First-principles data

Within MACE-MPA-0 (machine-learned potential), the (11-20) surface of MgZnO2 [P-6m2] (7.0 Å film) is found to have a surface energy γ of 1.03 J/m2.

The (010) surface of B5N2P3 [Imm2] (22.2 Å film) was studied in PBE+D3(BJ) (remark: doubtful: it includes the strain energy of another functional's geometry), where its surface energy γ equals 2.15 J/m2.

Within MACE-MPA-0 (machine-learned potential), a (0001)-oriented surface of molybdenum tin silicide (MoSnSi) [P3212, #153] (film thickness 4.7 Å) is found to have a surface energy γ of 0.90 J/m2.

the ordered ZnSe0.5Te0.5(11-20) surface [R3m, #160] (film thickness 6.3 Å) was studied in LDA, where its surface energy γ equals 0.45 J/m2.

The (110) surface of CdZnTe2 [I-42d] (11.1 Å film) was studied in PBEsol, where its surface energy γ equals 0.31 J/m2.

The (11-20) surface of CuPt-ordered GaAlAs2 [R3m] (4.0 Å film) was studied in revPBE+D3(BJ) (remark: doubtful: it includes the strain energy of another functional's geometry), where its surface energy γ equals 0.91 J/m2.

the zinc blende GaP(110) surface [F-43m, #216] (film thickness 13.5 Å) was studied in vdW-DF-C09 (remark: doubtful: it includes the strain energy of another functional's geometry), where its surface energy γ equals 1.04 J/m2. When it is measured, the surface energy is 1.9 J/m² (zinc-blende, (110) face).

the CsBrF6(11-20) surface [R-3, #148] (film thickness 8.0 Å) was studied in PET-MAD-S 1.6 (machine-learned potential), where its surface energy γ equals 0.10 J/m2.

the beta-LiPb(110) surface [Pm-3m, #221] (film thickness 12.4 Å) was studied in revPBE (remark: doubtful: it includes the strain energy of another functional's geometry), where its surface energy γ equals 0.33 J/m2.

The (11-20) surface of MgBeO2 [P3m1] (10.5 Å film) was studied in LDA (remark: doubtful: it includes the strain energy of another functional's geometry), where its surface energy γ equals 1.07 J/m2.

Within PET-OMat-S (machine-learned potential), the ordered CdS0.8Se0.2(11-20) surface [R3m, #160] (film thickness 4.2 Å) is found to have a surface energy γ of 0.26 J/m2.

the β-Si3N4(0001) surface (film thickness 7.3 Å) was studied in PBE, where its surface energy γ equals 2.69 J/m2. When Si3N4 (phase not stated) is measured, the mean surface energy is 1.8 J/m² (clean powder).

Within MACE-MPA-0 (machine-learned potential), the B1 LaSe(110) surface (film thickness 17.0 Å) is found to have a surface energy γ of 0.84 J/m2.

The (001) surface of ZnTa2O6 [C2] (5.8 Å film) was studied in PBEsol, where its surface energy γ equals 1.33 J/m2.

Within r2SCAN, a (010)-oriented surface of ruthenium vanadium oxide (RuVO4) [Cmmm, #65] (film thickness 9.9 Å) (remark: doubtful: it includes the strain energy of another functional's geometry) is found to have a surface energy γ of 1.02 J/m2.

A (110)-oriented surface of Li2Au5 intermetallic [C2/m, #12] (film thickness 8.0 Å) was studied in PET-MAD-S 1.6 (machine-learned potential), where its surface energy γ equals 1.05 J/m2.

Within PBE, the trigonal BaSi2(11-20) surface (film thickness 4.1 Å) is found to have a surface energy γ of 0.59 J/m2.

the BeZn2S2Se(010) surface [Imm2, #44] (film thickness 11.1 Å) was studied in PBEsol, where its surface energy γ equals 0.56 J/m2.

Within PET-MAD-S 1.6 (machine-learned potential), the wurtzite CdS(11-20) surface (film thickness 8.3 Å) is found to have a surface energy γ of 0.41 J/m2.

Within PBE, the (11-20) surface of TaMoCN [P3m1] (8.8 Å film) is found to have a surface energy γ of 2.48 J/m2.

the ordered Sn0.5Ge0.5O2(100) surface [Pmn21, #31] (film thickness 7.7 Å) was studied in PBE (remark: doubtful: it includes the strain energy of another functional's geometry), where its surface energy γ equals 1.56 J/m2.

Within PBEsol, the fcc Zr(001) surface (film thickness 11.2 Å) is found to have a surface energy γ of 1.58 J/m2. In the lab, Zr (α (hcp), P63/mmc) shows a mean surface energy of 1.9 J/m².

A (110)-oriented surface of CoAgAl2 intermetallic [P4/mmm, #123] (film thickness 8.1 Å) was studied in PBE (remark: doubtful: it includes the strain energy of another functional's geometry), where its surface energy γ equals 1.33 J/m2.

Within r2SCAN+SOC, the ZnSnAsSb(11-20) surface [R3m, #160] (film thickness 6.4 Å) (remark: doubtful: it includes the strain energy of another functional's geometry) is found to have a surface energy γ of 0.56 J/m2.

the 1T-RhTe2(10-10) surface (film thickness 6.8 Å) was studied in PET-OMAD-S (machine-learned potential), where its surface energy γ equals 0.65 J/m2.

A (010)-oriented surface of magnesium zinc oxide (MgZn2O3) [Cmc21, #36] (film thickness 17.0 Å) was studied in SevenNet-l3i5 (machine-learned potential), where its surface energy γ equals 0.87 J/m2.

the marcasite-type RuSb2(010) surface [Pnnm, #58] (film thickness 10.0 Å) was studied in PBE (remark: doubtful: it includes the strain energy of another functional's geometry), where its surface energy γ equals 1.17 J/m2.

Within PET-OMAD-S (machine-learned potential), a (10-10)-oriented surface of NaHg2 intermetallic [P6/mmm, #191] (film thickness 4.5 Å) is found to have a surface energy γ of 0.52 J/m2.

Within PBEsol, a (11-20)-oriented surface of AuCuSn2 intermetallic [P-3m1, #164] (film thickness 6.5 Å) (remark: doubtful: it includes the strain energy of another functional's geometry) is found to have a surface energy γ of 0.91 J/m2.

Within r2SCAN, the (010) surface of Zr3RuW2Si3 [Amm2] (18.3 Å film) (remark: doubtful: it includes the strain energy of another functional's geometry) is found to have a surface energy γ of 2.76 J/m2.

A (001)-oriented surface of barium silver oxide (BaAgO2) [Cmcm, #63] (film thickness 6.6 Å) was studied in PBE, where its surface energy γ equals 0.57 J/m2.

A (100)-oriented surface of cobalt zirconium silicide (Co2ZrSi2) [I4/mmm, #139] (film thickness 7.4 Å) was studied in SevenNet-0 (machine-learned potential), where its surface energy γ equals 2.05 J/m2.